Calculated properties

Compound  Space group  Method  DOS within ~0.2 eV of EF [states/eV per atom]
Pd2PtAl2  #5  mBEEF  0.204